First-principles data

| Compound | Space group | Case | Method | Remark | Energy above its best site at the step [eV] |
|---|---|---|---|---|---|
| Ru | No. 194 | adsorbed atomic Br on the (0001) surface, unreconstructed vicinal (01-19), alternating A and B steps, mean terrace width 10.5 Å, Br in the fcc hollow at the A step (close-packed, square microfacet), one per 8.1 Å of step, bonded to 1 step-foot and 2 terrace Ru | DFT-PBEsol | not checked against measurements; on a coarse k-mesh; may be a saddle | 0.33 |